Simulation summary

| formula | symmetry | system | functional | remark | result |
|---|---|---|---|---|---|
| near-interfacial V_O defect with one H atom added, a-SiO2 on a-InGaZnO4 | - | 0.3 angstroms inside the SiO2 (amorphous) from interface 1 | HISS | one site in one model; a nearby site is lower; a lower state of another sort isn't counted; the passivant doesn't stay bonded at the defect; its depth differs with its charge; not checked against measurements | detachment energy of hydrogen as a free atom when the Fermi level lies at the valence band edge of amorphous InGaZnO4 5.52 eV; energy gain on capture of a free H atom (positive if bound), Fermi level at the centre of the a-InGaZnO4 gap 3.75 eV |
| InGaZnO4 | P2/m | vacancy on the O sublattice complexed with a vacancy on the In sublattice, ordered cations, In-site coordination 6 O (2.19 Å mean) and O-site coordination 3 In + 1 Zn (2.12 Å mean), magnetic moment 1 μB at charge +2 and 2 μB at charge +1, metastable structure in charge state +2 | HSE06 hybrid DFT | may be a broken-symmetry spin state; one charge is never the lowest (negative U); one charge would lose its carrier to a band | total mass-weighted distortion ΔQ (+2/+1) 2.60 amu^½ Å; max. atomic displacement, +2/+1 0.13 Å |
| Ga adatom on free-standing single-layer 1H-MoS2 with a 21.8° tilt boundary of 5- and 7-fold rings containing Mo-Mo bonds | - | adsorption geometry, 120-atom sheet under periodic boundary conditions | HSE06+rVV10 on r2SCAN+rVV10 geometries | the cell has a second, opposite boundary; the spin state depends on the k-mesh | HOMO level, with the atom-side vacuum level as zero -5.77 eV; LUMO energy relative to the vacuum level on the atom's side -5.32 eV |
| 4H-SiC | P63mc | native C interstitial, spin-polarized, total moment 0 μB at charge state +2 and 1 μB at charge state +1 | HSE06 + one-dimensional multiphonon theory | from an extrapolated curve; other routes probably dominate; such values missed their lab check badly, and real capture can be far faster | direct nonradiative multiphonon electron capture cross section at T = 300 K, initial charge state +2 1.3e-22 cm²; direct nonradiative multiphonon electron capture cross section at T = 150 K, initial charge state +2 9.5e-23 cm²; direct nonradiative multiphonon electron capture cross section at T = 450 K, initial charge state +2 4e-22 cm²; direct multiphonon electron capture coefficient at 300 K for the defect in charge state +2 2.5e-15 cm³/s; apparent activation energy for thermally activated electron capture, from σn(T) near 300 K, capture at charge +2 0.05 eV |
| H-adsorbed W(110) (θ = 28.3 H/nm², initially adsorbate-free surface) | - | reaction H(g) → H(surface), surface area of 0.85 nm² per cell | rev-vdW-DF2//r2SCAN+rVV10 | r2SCAN+rVV10 missed its lab check | mean energy of reaction for building up this coverage from zero -2.76 eV |
| pristine Mo(110) | - | reaction [C4H7O]* + Hf(NMe2)4 → NMe2* + [C4H7O]Hf(NMe2)3* (Hf(NMe2)4 = tetrakis(dimethylamido)hafnium) at a full inhibitor layer of butanal (bound by butanal → C4H7O* + ½ H2; 5.9 per nm²), A = 1.54 nm² per cell | optB88-vdW//r2SCAN+rVV10 | not checked against measurements; from a constrained structure, not a true saddle | transition-state energy relative to the separated reactants 4.83 eV; ΔE‡ (from the adsorbed state) 5.60 eV |
| tetragonal YC2 | I4/mmm | - | r2SCAN + Boltzmann transport with electron-phonon scattering | this method missed its lab check | phonon-limited electrical resistivity along a at 295 K 18.1 μΩ·cm; c-axis phonon-limited resistivity at 295 K 9.74 μΩ·cm; phonon-limited electrical resistivity at 295 K from the direction-averaged conductivity 14.1 μΩ·cm; λ_mfp at 295 K, from ρλ/ρe-ph 7.41 nm |
| amorphous SiO2 with 4.1 OH per nm² | - | reaction O-H* + RuO4 → O-RuO3(OH)* at a full inhibitor layer of pivalic acid (bound by tBuCOOH + OH* → C5H9O2* + H2O; 2.8 per nm²), 1.45 nm² cell | rev-vdW-DF2//r2SCAN+rVV10 | not checked against measurements; one patch of a glass that a learned potential made; the slab has a lower form | transition-state energy relative to the separated reactants 1.03 eV; ΔE‡ (from the adsorbed state) 1.48 eV; shift of the transition-state energy by the inhibitor, inhibited less uninhibited surface, each at its best site 0.32 eV; energy of the adsorbed products relative to the separated reactants 0.76 eV |
| monoclinic HfO2 | P21/c | In on Hf's site, charge 0, spin 1/2, about C1 symmetry, nucleus: O with 3 Hf at 2.16 to 2.25 Å and 1 In at 2.22 Å, 2.62 Å from the atom with the most spin | r2SCAN on HSE06 geometries | a lower, rearranged state exists; in a test radical the isotropic part was over 25% off the all-electron value | Fermi contact hyperfine coupling a_iso of ¹⁷O -1.63 MHz; uniaxial hyperfine constant b of the oxygen-17 nucleus (A∥ = a + 2b) -4.12 MHz |
| isolated neutral Rb–Tc atom pair | - | lowest-energy electronic solution found, vs. two non-interacting atoms | scalar-relativistic ωB97M-V | not checked against measurements; the basis may hold a barely bound electron too tightly | pair potential V(r) at r = 0.35 Å 6556.0 eV |
| interstitial Sb in organosilicate glass (SiCOH) with a CH3/Si ratio of 2/3 | - | q = 0, average of the lowest-energy sites of the cells | r2SCAN meta-GGA | this method missed its lab check; the glass is a bond-switching model | nearest-neighbor distance of Sb 2.06 Å |
| Rh(cyclo[CH2CH2CHCHCH2CHCHCH])Cp adsorbed on Rh(211) | - | - | rev-vdW-DF2 | some starts fell apart, so it may be short-lived | nearest-neighbour distance from adsorbate Rh to surface Rh 2.57 Å; shortest C–Rh bond length between adsorbate and surface 2.10 Å; longest C–C bond in the adsorbed species 1.55 Å; Rh-C bond length of the adsorbed species 2.14 Å |